formula & space group & case & method & remark & result \\
\hline
H-terminated Si(100)-(2×1) (one H per dimer atom) & - & band of the bend of CH bonded to two C and Hf (mixed with the rock of CH3 bonded to N; the 3rd highest in wavenumber of 6 such; 2 modes per cell) at the reacting site after the step Si-H* + HfCp(NMe2)3 → Si-Hf(C5H5)(NMe2)2* + HNMe2, simulation cell of 1.2 nm² & r2SCAN+rVV10 & the product may have lower forms & intensity-weighted mean harmonic frequency 1075 cm^-1 \\
gas-phase dissociative ionization e⁻ + In(dmp) → In⁺ + dmp + 2 e⁻ & - & dmp: 3-dimethylaminopropyl & r2SCAN-D4//ωB97X-D3(BJ) & not checked against measurements & thermochemical threshold E$_{th}$(0 K) 8.22 eV \\
gaseous SiMe2Ph & - & name: dimethyl(phenyl)silicon & r2SCAN-D4//ωB97X-D3(BJ) & not checked against measurements & ionisation energy (vertical) 6.86 eV; IE_ad 5.98 eV; EA (vertical) 0.59 eV; adiabatic electron affinity 1.01 eV; vertical detachment energy (VDE) of the anion 1.53 eV \\
amorphous In-Zn-O with In:Zn = 2:1 & - & O atom (bonded to 2 In and 1 Zn; 3.22 Å from the defect) at an O vacancy (charge +2; the missing O was bonded to 3 In and 1 Zn; nearest metals Zn at 1.9 Å, In at 2.1 Å, In at 2.4 Å, In at 2.9 Å and In at 3.3 Å) & r2SCAN meta-GGA & such values missed their lab check; a learned potential made the glass; includes a lasting rearrangement of the glass & ¹⁷O NMR quadrupolar coupling parameter C_Q 1.79 MHz; quadrupolar asymmetry 0.75 \\
gas-phase fragmentation of the CH$_{2}$CHO⁻ anion to CHCHO⁻ and atomic hydrogen & - & parent molecule: vinoxy radical & ωB97M-V//ωB97X-D3(BJ) & not checked against measurements & E$_{diss}$ at 0 K 4.71 eV \\
elemental rhodium & Fm$\bar{3}$m, No. 225 & freestanding 0.67-nm-thick (110)-oriented thin film, 5 atomic planes, ordered array of 9.8 H adatoms per nm² on the upper surface, at 300 K, current flow in the [1$\bar{1}$0] direction & RPBE on rescaled r2SCAN geometries & not checked against measurements; functionals differ widely on its moments & ballistic conductance per unit width 13.4 G₀/nm; ballistic electrical conductance divided by cross-section area 1.53 ×10¹⁵ S/m²; ratio of ballistic conductance per cross-sectional area to that of the bulk 0.676; ratio of electrical conductivity to that of the bulk for a common constant relaxation time 0.508; ballistic conductance ratio G/G$_{clean}$ (same crystallographic direction) 0.897 \\
β-Ga2O3 & C2/m & Cu on Ga's site, charge 0, spin 1, on the Ga site with 6 O at a mean 2.00 Å, about Cs symmetry, nucleus: O with 2 Ga at 1.84 to 1.94 Å and 1 Cu at 1.97 Å, 1.97 Å from the atom with the most spin, mean of 2 alike & HSE06 hybrid DFT & - & spin-up minus spin-down p occupation in the atom's PAW sphere 0.149 electrons \\
amorphous InGaZnO_x (In/Ga/Zn molar ratio 1/1/2) & - & In atom (bonded to 6 O at 2.11 to 2.36 Å), no defects, quench #1 & r2SCAN with semicore states & such values missed their lab check, which had only other elements; a learned potential made the glass & indium-115 quadrupolar coupling C_Q -204 MHz \\
initially bare Al(110), after adsorbing 4.4 Cl per nm² & - & reaction HCl(g) → Cl(surface) + 1/2 H2(g), 0.90 nm² cell & r2SCAN+rVV10 & this method missed its lab check & avg. reaction energy, zero to current coverage -1.55 eV \\
HfZrO4 & Pc & C on O's site, polar orthorhombic phase, Hf and Zr in alternate (001) planes, charge +1, spin 1/2, on the O site with 2 Hf and 2 Zr at a mean 2.19 Å, about C1 symmetry, nucleus: O with 1 C at 1.43 Å, 2 Zr at 2.14 to 2.17 Å and 2 Hf at 2.72 to 2.75 Å, 1.43 Å from the atom with the most spin & HSE06 hybrid DFT & this charge is never the stable one & isotropic ¹⁷O HFCC -12.6 MHz; ¹⁷O anisotropic hfi parameter (A∥ − a)/2 -19.3 MHz; eQV_zz/h at the ¹⁷O nucleus -7.76 MHz; η$_{EFG}$ 0.14; N↑ − N↓ in the atom's Voronoi cell 0.108 electrons; s-projected spin magnetization within the atom's PAW sphere 0.002 electrons \\
BF$_{3}$ adsorbed on TiN(111) with a full monolayer of NH at the next N lattice sites & - & non-dissociative adsorption, θ = 1.08 nm⁻² & r2SCAN+rVV10 & an idealized termination & d$_{min}$(B_ads-N_surf) 1.59 Å; shortest H···F hydrogen-bond distance (surface N-H donor) 2.00 Å; largest Δd(B-F) on adsorption 0.098 Å \\
gaseous IrBr & - & name: iridium monobromide & ωB97M-V//ωB97X-D3(BJ) & not checked against measurements; includes a large, rough spin-orbit shift; a ground state's spin is unsure & adiabatic electron affinity 1.83 eV; vertical detachment energy (VDE) of the anion 1.97 eV \\